Simulation summary

DFT-r2SCAN run on Pt1 Sc1 Zn3 (space group P21/m, No. 11) finished: R(450 nm) = 52 %, R(550 nm) = 55 %, R(633 nm) = 62 %, R(650 nm) = 63 %
r2SCAN+rVV10 run on Ba1 Mn1 P1 Zn1 (space group P4/nmm, No. 129) finished: R(450 nm) = 41 %, R(550 nm) = 38 %, R(633 nm) = 41 %, R(650 nm) = 43 %
DFT-r2SCAN run on Sb18 Zr11 (space group I-42d, No. 122) finished: R(450 nm) = 50 %, R(550 nm) = 49 %, R(633 nm) = 47 %, R(650 nm) = 47 %
DFT-r2SCAN run on In1 Rh6 Y12 (space group Im-3, No. 204) finished: R(450 nm) = 53 %, R(550 nm) = 51 %, R(633 nm) = 55 %, R(650 nm) = 55 %
DFT-r2SCAN run on Rh1 Sn1 Y1 (space group Pnma, No. 62) finished: R(450 nm) = 48 %, R(550 nm) = 47 %, R(633 nm) = 41 %, R(650 nm) = 40 %
DFT-r2SCAN run on Ga1 Ge1 Ir1 Ru1 (space group F-43m, No. 216) finished: R(450 nm) = 50 %, R(550 nm) = 46 %, R(633 nm) = 47 %, R(650 nm) = 48 %
DFT-r2SCAN run on Pt1 Ru5 Sc6 (space group Immm, No. 71) finished: R(450 nm) = 38 %, R(550 nm) = 44 %, R(633 nm) = 43 %, R(650 nm) = 42 %
DFT-r2SCAN run on Ho1 Pt2 Si2 (space group P4/nmm, No. 129) finished: R(450 nm) = 35 %, R(550 nm) = 41 %, R(633 nm) = 47 %, R(650 nm) = 49 %
DFT-r2SCAN run on HfRhAu (space group P4/nmm) finished: R(450 nm) = 42 %, R(550 nm) = 42 %, R(633 nm) = 36 %, R(650 nm) = 36 %
DFT-r2SCAN run on Ac1 Cu2 Ni3 (space group P6/mmm, No. 191) finished: R(450 nm) = 52 %, R(550 nm) = 58 %, R(633 nm) = 57 %, R(650 nm) = 58 %
DFT-r2SCAN run on Ca3 Ga3 Ge2 Ni1 (space group P-62m, No. 189) finished: R(450 nm) = 51 %, R(550 nm) = 60 %, R(633 nm) = 56 %, R(650 nm) = 54 %
DFT-r2SCAN run on Ag1 Au1 Pt1 Zn1 (space group P4mm, No. 99) finished: R(450 nm) = 55 %, R(550 nm) = 65 %, R(633 nm) = 71 %, R(650 nm) = 73 %